Computed values

When the scheelite-type VLuO₄ (101) surface (4.5 Å film) is calculated with r2SCAN+D3(BJ)-ATM, the EA is 3.37 eV.
We ran HSEsol on the perovskite InBiO₃ (010) surface (space group Pna2₁) (8.4 Å film) and found that its EA is 2.76 eV.
We ran HSE on the arsenopyrite-type RhP₂ (100) surface (10.6 Å film) and found that its EA is 5.25 eV.
When the (11-20) surface of Li4SrAs2 (space group R-3m) (10.9 Å film) is calculated with LDA, the EA is 3.12 eV.
When a slab cut parallel to the (001) plane of MnKO₄ (about 11 Å thick) is calculated with GGA-PBEsol, the EA is 5.60 eV.
When the (11-20) surface of MgPb4S2Se3 (space group R3m) (8.3 Å film) is calculated with LDA (remark: doubtful: the cells may differ in a second way, such as a distortion that only some of them made, so their differences needn't come from the stated change), the EA is 3.60 eV.
We ran rev-vdW-DF2 on the (11-20) surface of SrHgPb (space group P63mc) (5.0 Å film) and found that its EA is 3.30 eV.
We ran LAK on the Al₂InP₂Sb (100) surface (space group I-4m2) (8.2 Å film) and found that its EA is 3.90 eV.
We ran r2SCAN+D3(BJ) on a 2D sheet of MoW₂S₄Te₂ (space group Cm) (2 layers) (remark: doubtful) and found that its EA is 3.34 eV.
When the Ga₂STe₂ (100) surface (space group Imm2) (12.3 Å film) is calculated with HSEsol+SOC, the EA is 3.74 eV.
When the NiCs₂Cl₅ (100) surface (space group I4mm) (10.8 Å film) is calculated with GGA-PBEsol, the EA is 5.56 eV.
When the LuRbFr₂F₆ (110) surface (space group Fm-3m) (13.6 Å film) is calculated with HISS, the EA is 1.37 eV.